First-principles data

Q: What does DFT (r2SCAN) give for La3Ni2Zn9 [Immm]?
A: The electrons per atom (filled shells, La 5d) is 3.0, the band centre from the Fermi level (filled shells, La 5d) is -2.22 eV, the electrons per atom (filled shells, La 4f) is 0.2, the band centre from the Fermi level (filled shells, La 4f) is -1.42 eV, the electrons per atom (filled shells, Ni 3d) is 9.0 and the band centre from the Fermi level (filled shells, Ni 3d) is -1.55 eV.

Task: estimate the DFT (r2SCAN) result for monoclinic HgGe(PO4)2 [C2/m, no. 12].
Answer: electrons per atom (filled shells, Hg 5d) 9.8, band centre from the valence band top (filled shells, Hg 5d) -4.89 eV, electrons per atom (filled shells, Ge 4s) 0.6, band centre from the valence band top (filled shells, Ge 4s) -10.01 eV, electrons per atom (filled shells, Ge 4p) 1.0 and band centre from the valence band top (filled shells, Ge 4p) -6.90 eV

Q: What does r²SCAN+rVV10 give for monoclinic AlSb2S4Br [C2/m, no. 12]?
A: The electrons per atom (filled shells, Al 3p) is 1.7, the electrons per atom (filled shells, Sb 5s) is 1.9, the band centre from the valence band top (filled shells, Sb 5s) is -8.15 eV, the electrons per atom (filled shells, Sb 5p) is 2.3, the electrons per atom (filled shells, S 3p) is 4.6 and the band centre from the valence band top (filled shells, S 3p) is -3.14 eV.

Q: What does DFT (r2SCAN) give for tetragonal PrCoGe3 [I4mm, no. 107]?
A: The electrons per atom (filled shells, Pr 5d) is 2.3, the band centre from the Fermi level (filled shells, Pr 5d) is -3.25 eV, the electrons per atom (filled shells, Co 3d) is 8.0, the band centre from the Fermi level (filled shells, Co 3d) is -1.94 eV, the electrons per atom (filled shells, Ge 4s) is 1.4 and the band centre from the Fermi level (filled shells, Ge 4s) is -8.71 eV.

Task: estimate the r²SCAN+U result for monoclinic Ba2Cu2P2Te2O13 [C2/c, no. 15].
Answer: electrons per atom (filled shells, Ba 5p) 6.0, band centre from the valence band top (filled shells, Ba 5p) -10.42 eV, electrons per atom (filled shells, Cu 3d) 9.2, band centre from the valence band top (filled shells, Cu 3d) -3.29 eV, electrons per atom (filled shells, P 3p) 1.1 and band centre from the valence band top (filled shells, P 3p) -5.03 eV

Q: What does r²SCAN+rVV10 give for monoclinic RbKTlCl3 [P2_1/m, no. 11]?
A: The electrons per atom (filled shells, Rb 4p) is 6.0, the band centre from the valence band top (filled shells, Rb 4p) is -9.09 eV, the electrons per atom (filled shells, K 3p) is 6.0, the band centre from the valence band top (filled shells, K 3p) is -11.87 eV, the electrons per atom (filled shells, Tl 6s) is 1.9 and the band centre from the valence band top (filled shells, Tl 6s) is -3.24 eV.

Task: estimate the r²SCAN+U result for cubic Ba2ZnFeO6 [Fm-3m, no. 225].
Answer: electrons per atom (filled shells, Ba 5p) 5.9, band centre from the Fermi level (filled shells, Ba 5p) -9.87 eV, electrons per atom (filled shells, Zn 3d) 9.9, band centre from the Fermi level (filled shells, Zn 3d) -5.19 eV, electrons per atom (filled shells, Fe 3d) 5.7 and band centre from the Fermi level (filled shells, Fe 3d) -5.15 eV

Q: What does DFT (r2SCAN) give for Sc6Cu5In [Cmmm]?
A: The electrons per atom (filled shells, In 5p) is 3.0 and the band centre from the Fermi level (filled shells, In 5p) is -2.31 eV.